[rev-vdW-DF2] PHF2 in P212121, +2% biaxial strain in the (001) plane: conduction-band effective mass = 1.04 mₑ
[TPSS] Cd₂Sb₂O₇ in Fd3̄m: conduction-band effective mass = 0.20 mₑ
[DFT-LDA] Sn₂GeSi₃N₈ in Pm, -1% (010) biaxial strain: conduction-band effective mass = 0.35 mₑ
[GLLB-SC] Ga8P7Sb in Cm, +4.5% uniaxial strain along [010], other dimensions held: conduction-band effective mass = 0.16 mₑ
[PBEsol+D3(BJ)] InGaS2 in R3m (remark: doubtful): conduction-band effective mass = 0.14 mₑ
[DFT (PBEsol)] GaCu₂ScO₄ in P3̄m1, at a pressure of 3 GPa: conduction-band effective mass = 0.48 mₑ
[DFT (PBEsol)] paraelectric NbLiO₃, at a pressure of 1.5 GPa: conduction-band effective mass = 0.59 mₑ
[r2SCAN meta-GGA] CdS in P6₃mc, at the lattice parameters of CdSe: conduction-band effective mass = 0.14 mₑ [experiment: unstrained CdS (hexagonal, P63mc): electron mass = 0.21 m_e]
[AM05] Sn₂Rb₂O₃ in R3̄m (remark: doubtful: the differences between the cells may be largely numerical noise or rounding): conduction-band effective mass = 0.33 mₑ
[DFT (PBEsol)] Fe₂Si₃ in P4̄c2 (remark: doubtful: the gap is so narrow that the bands may be inverted): conduction-band effective mass = 2.04 mₑ
[DFT (PBEsol)] Ag₅LaBa₂O₆ in C2/m: conduction-band effective mass = 0.68 mₑ
[DFT-LDA] Mo2S3Se in P3m1, +1.2% shear strain between [11-20] and [0001] (remark: doubtful): conduction-band effective mass = 0.54 mₑ
[DFT (PBE)] ordered W₀.₅Mo₀.₅O₃ in P2₁/m: conduction-band effective mass = 0.59 mₑ
[PBEsol+D3] AgP₂ in P2₁/c, +1% (001) biaxial strain (remark: doubtful): conduction-band effective mass = 0.37 mₑ
[DFT (PBEsol)] CrF₂ in P2₁/c, +0.75% uniaxial strain parallel to [100]: conduction-band effective mass = 2.49 mₑ
[r²SCAN+rVV10] As₃N₅ in Imm2, -1.2% (100) biaxial strain: conduction-band effective mass = 0.25 mₑ